| Crystal | Space group | Case | Method | Remark | Result |
|---|---|---|---|---|---|
| monoclinic hafnia | P2₁/c, no. 14 | tungsten–vacancy defect pair (W_Hf–V_Hf), charge -3, spin 1/2, about C1 symmetry, nucleus: Hf with 7 O at 1.92 to 2.32 Å, 3.98 Å from the atom with the most spin | r2SCAN on HSE06 geometries | hardly checked against measurements for such a metal; the isotropic part lacks core polarization | isotropic hyperfine coupling constant of ¹⁷⁷Hf 5.01 MHz; axial part (A∥ − A_iso)/2 of the ¹⁷⁷Hf hyperfine tensor 0.35 MHz |
| zinc-blende boron nitride | - | N vacancy, defect charge of +1 | r2SCAN + T-matrix | not checked against measurements; the defect's scattering is probably a little low; a charged defect's resonance can depend on the cell's size; a lower structure may have been missed; this charge state may not be the stable one | lowest-lying phonon scattering resonance frequency, phase-shift derived, sharp or broad 12 THz |
| chlorinated (0001) surface of α-Al₂O₃ bearing 5.1 terminal chlorine atoms and 5.1 bridging OH groups per square nanometer | - | etch step *AlCl + *OH + HF(g) → *AlCl-F + H2O(g) (HF turning OH into H2O), A_cell = 1.37 nm² | r2SCAN+rVV10 | - | highest occupied orbital energy of the initial slab on the absolute vacuum scale -8.77 eV; position of the slab's lowest empty level prior to reaction, with the vacuum level set to zero -2.81 eV; highest occupied energy level of the slab relative to vacuum after the reaction step and removal of any gaseous product -8.79 eV; slab LUMO energy vs. vacuum after reaction, with any gas-phase product removed -2.86 eV |
| α-cristobalite SiO2(101) with 4.9 single silanols per nm² | - | band of the Mo-N stretch of N bonded to two C and Mo (3 modes per cell) at the reacting site before the step O-Mo(NMe2)3* → O-MoH(NMe2)2* + MeN=CH2 (earlier: Mo(NMe2)4 binds at O-H and loses NMe2 as HNMe2), 1.6 nm² cell | r2SCAN+rVV10 | such values missed their lab check in r2SCAN+rVV10; less sure, as it couples to atoms that were held | harmonic vibrational frequency (intensity-weighted average) 547 cm-1; vibrational wavenumber in the harmonic approximation with hydrogen exchanged for deuterium 487 cm-1 |
| a-InGaZnO (In:Ga:Zn = 5:1:6) | - | Zn atom (bonded to 4 O; 3.36 Å from the defect) at an O vacancy with one H 2.0 Å away (charge -1; as H on metal; the missing O was bonded to 1 In, 1 Ga and 1 Zn; the metals nearest to the vacant site are Zn at 1.6 Å, Ga at 1.7 Å, In at 2.3 Å, Zn at 3.4 Å and In at 3.4 Å) | r2SCAN meta-GGA | not checked against measurements; a learned potential made the glass; it may ionize in a larger cell; metals trap two of the electrons, and in HSE06 such forms are almost never as stable as charge +1; without the cell's charged background, about 0.2 eV higher per unit of positive charge; with the core hole its sign may differ | initial-state ΔBE(Zn 1s) vs. the Zn mean in the defect-free film 0.38 eV; initial-state chemical shift of the Zn 1s XPS binding energy from the same atom's defect-free value -0.06 eV |
| zinc-blende ZnS | - | potassium-for-zinc substitution | r2SCAN meta-GGA | - | Bader charge of the K atom in charge state +1 0.79 e; Bader charge of the K atom in charge state -1 0.75 e |
| Nb in place of one Mo atom 2.3 Å below the stepped Mo(321) surface | - | - | r2SCAN+rVV10 on rescaled rev-vdW-DF2 geometries | the same calculation in rev-vdW-DF2 missed its lab check on pure metals | substitutional energy of Nb at the Mo site (μ_Nb and μ_Mo from the pure solids) -0.42 eV; E_segr from a like site at 4.0 Å depth to this site (negative if exothermic) -0.01 eV |
| HCOOH* → CHOH* + O*, Ru(0001), 1.9 chd nm⁻² precoverage | - | 1.59 nm² cell, chd: 1,3-cyclohexadiene | optB88-vdW//rev-vdW-DF2 | the same calculation in rev-vdW-DF2 missed its lab check on clean surfaces' barriers; the clean surface's cell may differ in width | ΔETS relative to the clean surface (gas-phase reference for both) 0.09 eV |
| gas-phase reaction Cr(PF3)3 → Cr(PF3)2 + PF3 | - | - | ωB97M-V//PBE0-D3(BJ) | this method missed its lab check; a ground state's spin is unsure | reaction Gibbs free energy at 500 K and 1 bar 6 kJ mol⁻¹; reaction Gibbs free energy at 700 K and 1 bar -29 kJ mol⁻¹ |
| aqueous conversion of [MoO(NO3)(OH)2(H2O)2] (distorted octahedral, doublet, ligand bound by 1 O) to [MoO(NO3)(OH)2(H2O)] (octahedral, doublet, ligand bound by 2 O) | - | balanced by liquid water; ligand, in any protonation state: nitrate | ωB97M-V/SMD//B3LYP-D4 with no outer waters | not checked against measurements | ΔG°(25 °C) -2.6 kJ mol⁻¹ |
| AlN(0001), with OH on three in four of the top Al atoms and H2O on the rest | - | surface O atom (bonded to H and Al; accepting an H bond from N, donating an H bond to O; level with the adsorbate-free surface's top heavy atom) beside reacted NH3 (turned into NH4 (with H from the slab, with no bond to the surface)), coverage 1.00 per nm² | HSE06 ΔSCF on r2SCAN+rVV10 geometries | its lab check passed, but had no case like this; the slab has an unscreened polarization field; the surface is metastable, as it has a lower form; the slab's own field lowers the top's lines by roughly 0.55 eV against the substrate's; other products may be lower | O 1s core-level binding energy (CLBE, from the surface's pre-adsorption vacuum level, aligned to one measured peak) 536.00 eV |
| clean Ir(111) | - | band of the symmetric N-C stretch of CH3 bonded to N (one mode per cell) at the reacting site before the step NMe2* + H* → HNMe2 (earlier: HNMe2 dissociates at a bond to H), 1.0 nm² per periodic cell | DFT (PBEsol) | not checked against measurements | infrared band strength per cell for out-of-plane polarisation 3.9 km/mol |
| amorphous ternary oxide containing indium and zinc in a mole ratio of 1 to 1 | - | O atom (bonded to 1 In and 2 Zn at 1.86 to 2.07 Å), sample 7, generated by quenching, no defect introduced | HSE06 on r2SCAN geometries | such values missed their lab check; a learned potential made the glass | C_Q(¹⁷O) 5.41 MHz |
| a-InGaZnO (In:Ga:Zn = 3:1:2) | - | Zn atom (with a share of the trapped electrons; neighbours O at 1.99, 2.03 and 2.07 Å; nearest metal Ga at 2.49 Å; 1.48 Å from the defect) at an O vacancy with one H 3.6 Å away (charge -1; as H on metal; the missing O was bonded to 3 In and 1 Ga; the metals nearest to the vacant site are Zn at 1.5 Å, Ga at 1.6 Å, In at 2.5 Å, Zn at 2.8 Å and Zn at 3.5 Å) | r2SCAN meta-GGA | not checked against measurements; a learned potential made the glass; it may ionize in a larger cell; metals trap two of the electrons, and in HSE06 such forms are almost never as stable as charge +1; without the cell's charged background, about 0.2 eV higher per unit of positive charge; with the core hole its sign may differ | initial-state ΔBE(Zn 1s) vs. the Zn mean in the defect-free film 0.54 eV; initial-state chemical shift of the Zn 1s XPS binding energy from the same atom's defect-free value 0.39 eV |
| polar orthorhombic HfO₂ doped with 6.25% La (cation-site basis) with both compensating (1.56%) and uncompensated (1.56%) vacancies on the O sites | - | σ = 0, Hf₃₀La₂O₆₂ SQS (one configuration), homogeneous P reversal through Pbcm, O anions traversing the metal planes | HSE06 on r2SCAN+rVV10 geometries | not checked against measurements; an electronic state is unsure; a structure wasn't relaxed in its final electronic state; sensitive to the k-mesh or electronic state | polarization switching barrier 162.7 meV per formula unit |
| β-Si₃N₄(0001) surface with 6.0 NH₂/nm² and 6.0 NH/nm² | - | reaction N-H* + ScCp3 → N-Sc(C5H5)2* + CpH (first ligand exchange), A_cell = 1.50 nm² | rev-vdW-DF2//r2SCAN+rVV10 | not checked against measurements | reaction energy from separated reactants to separated products 0.12 eV; reaction energy from separated reactants to separated products at the most favorable site found 0.04 eV; reaction energy ΔEr before product desorption, referenced to the separated reactants -0.22 eV; desorption energy of the gas-phase product 0.34 eV |